First-principles data

Q: What does r²SCAN give for Zr2NbMo5 (C2/m) (on the lattice of Ti2NbMo5)?
A: The electron-phonon coupling constant λ is 0.528 and the electrons' mean free path at 300 K is 8.220 nm.

Task: estimate the HSE06 result for GaAl3Sb3As (Pmm2).
Answer: calculated smallest direct gap 1.232 eV